Compound; Space group; experiment; Theory; Result
NaSrB5O9; P1; -; DFT-r2SCAN; ε∞ 2.30
Na2BaSnS4; I-42d; -; DFT-r2SCAN; "ε∞ 4.49; wavenumber of the lowest optical phonon at the Γ point 66 cm⁻¹; max. Gamma-point phonon frequency (incl. LO/TO splitting) 382 cm⁻¹; mean infrared-active phonon frequency 126 cm⁻¹"
Na2Al2O(BO3)2; P312; -; DFT-r2SCAN; "ε∞ 2.39; lowest optical phonon frequency -26 cm⁻¹; max. Gamma-point phonon frequency (incl. LO/TO splitting) 1416 cm⁻¹"
Pr2ScRhO6; P2_1/c; -; DFT-PBEsol; "ε∞ 6.14; wavenumber of the lowest optical phonon at the Γ point 83 cm⁻¹; max. Gamma-point phonon frequency (incl. LO/TO splitting) 675 cm⁻¹; largest principal Born effective charge of Sc 4.91 e; refractive index for light polarised along the slowest principal axis 2.51"
TlAcSe2; P6_3/mmc; -; DFT-r2SCAN; "ε∞ 6.38; wavenumber of the lowest optical phonon at the Γ point 26 cm⁻¹; maximum phonon frequency ω_max 171 cm⁻¹"
monoclinic digallium trisulfide; Cc; Ga2S3 (γ, F-43m): electronic permittivity 5.8 (298 K, infrared reflectivity); DFT-r2SCAN; "ε∞ 5.47; wavenumber of the lowest optical phonon at the Γ point 74 cm⁻¹; max. Gamma-point phonon frequency (incl. LO/TO splitting) 432 cm⁻¹; mean infrared-active phonon frequency 138 cm⁻¹"
Sr(SCN)2 (strontium thiocyanate); C2/m; -; DFT-r2SCAN; "ε∞ 3.19; wavenumber of the lowest optical phonon at the Γ point 76 cm⁻¹; max. Gamma-point phonon frequency (incl. LO/TO splitting) 2150 cm⁻¹"
BrF3 (bromine(III) fluoride); P2_12_12_1; -; DFT-r2SCAN; ε∞ 2.87